Relaxed structures from a DFT study of Ge substituting for Al at the (112)[1-10] symmetric tilt grain boundary in θ-CuAl2

They can include metastable forms and reference structures, such as a clean host or a free molecule. Learned potentials proposed many of the starting structures, and made any amorphous part.

A slab (Al91Cu46Ge), relaxed in r2SCAN with the first 26 atoms held:
138
Lattice="8.4873 4.8752 0 0 9.7504 0 0 0 36.73" pbc="T T F"
Al 4.653 9.861 16.33
Cu 5.326 12.283 16.344
Cu 1.134 2.365 16.442
Cu 1.128 7.278 16.404
Cu 5.34 7.372 16.353
Al 7.498 8.501 16.944
Al 7.402 13.268 17.236
Al 3.289 3.054 17.622
Al 3.202 7.982 17.62
Al 0.022 5.878 18.091
Al 8.321 5.877 18.073
Cu 2.542 5.522 18.235
Cu 2.274 10.495 18.33
Al 5.314 6.227 18.544
Cu 5.461 8.673 18.502
Al 5.428 11.358 18.605
Al 1.071 3.484 19.176
Al 1.094 8.432 19.334
Cu 7.394 7.242 19.864
Cu 7.496 12.094 19.878
Cu 3.29 2.313 19.969
Cu 3.291 7.186 19.957
Al 6.75 4.679 20.083
Al 3.899 9.619 20.14
Al 6.899 9.654 20.135
Al 3.986 4.658 20.159
Al 3.204 8.316 6.54
Al 3.2 3.48 6.974
Cu 3.198 6.043 7.175
Al 7.555 6.231 7.542
Al 7.323 11.102 7.54
Al 1.129 4.963 7.66
Al 5.258 4.969 7.691
Cu 1.133 7.436 7.792
Cu 5.269 7.443 7.805
Cu 1.136 2.539 7.919
Cu 5.263 12.294 7.932
Al 1.75 9.946 7.954
Al 4.639 9.95 7.977
Al 7.39 8.648 8.603
Al 7.491 13.52 8.595
Al 3.203 7.393 9.348
Al 3.204 2.401 9.47
Cu 1.093 3.79 10.005
Cu 5.312 3.796 10.025
Al 0.333 6.223 10.023
Al 6.064 6.238 10.045
Cu 1.068 8.616 10.009
Cu 5.325 8.626 10.04
Al 0.316 1.348 10.062
Al 6.083 11.11 10.081
Al 3.201 5.057 10.682
Al 3.195 9.833 10.709
Al 7.44 8.579 11.435
Al 7.438 13.454 11.434
Al 1.838 2.515 12.096
Cu 1.074 4.948 12.102
Cu 5.317 4.962 12.131
Al 1.842 7.39 12.088
Al 4.542 7.404 12.113
Cu 1.065 9.822 12.105
Cu 5.322 9.841 12.146
Al 4.558 12.285 12.12
Al 7.44 6.229 12.746
Al 7.44 11.101 12.752
Al 3.195 4.884 13.523
Al 3.191 9.729 13.518
Al 0.255 3.646 14.15
Cu 1.066 1.269 14.181
Al 6.097 3.706 14.21
Cu 1.058 6.145 14.175
Cu 5.324 6.173 14.214
Al 0.271 8.528 14.163
Al 6.085 8.587 14.226
Cu 5.315 11.038 14.23
Al 3.188 2.528 14.851
Al 3.191 7.406 14.862
Al 7.442 5.952 15.543
Al 7.451 10.952 15.56
Al 1.78 4.774 16.07
Al 1.818 9.681 16.083
Al 4.598 4.947 16.241
Al 1.145 1.107 20.711
Al 1.182 5.895 20.692
Al 5.375 7.289 21.397
Al 5.403 12.121 21.385
Cu 7.508 6.038 22.041
Al 2.463 3.541 22.136
Cu 3.269 6.013 22.136
Al 2.488 8.416 22.134
Al 8.3 8.423 22.092
Cu 7.549 10.928 22.099
Al 8.311 13.325 22.071
Cu 3.274 10.903 22.16
Al 5.387 4.731 22.728
Al 5.4 9.604 22.747
Al 1.132 1.222 23.543
Al 1.151 6.108 23.55
Cu 7.512 4.832 24.127
Cu 3.228 4.806 24.221
Al 3.99 7.266 24.25
Al 6.734 7.258 24.154
Cu 3.254 9.687 24.217
Cu 7.53 9.695 24.161
Al 6.745 12.141 24.161
Al 4.012 2.396 24.256
Al 1.142 3.546 24.919
Al 1.14 8.47 24.912
Al 5.346 4.917 25.462
Al 5.367 9.785 25.505
Cu 7.507 8.441 26.234
Al 8.349 10.987 26.232
Cu 7.502 13.351 26.219
Al 8.331 6.083 26.269
Al 2.545 10.969 26.329
Cu 3.222 3.63 26.378
Al 2.527 6.092 26.353
Cu 3.22 8.518 26.365
Al 5.306 7.293 26.981
Al 5.31 12.159 26.999
Al 1.037 3.589 27.802
Al 6.384 4.979 27.829
Al 1.028 8.596 27.791
Al 6.516 9.883 27.867
Cu 7.348 7.296 28.544
Cu 3.276 2.385 28.624
Al 3.425 4.83 28.623
Cu 3.246 7.275 28.591
Al 3.491 9.709 28.579
Cu 7.364 12.275 28.566
Al 0.992 6.096 28.91
Ge 1.055 1.186 29.053
Cu 5.353 3.731 29.644
Cu 5.388 8.605 29.619
Al 5.314 6.242 29.941
Al 5.357 11.107 29.945
Al 7.624 4.699 30.154
Al 7.641 9.486 30.228
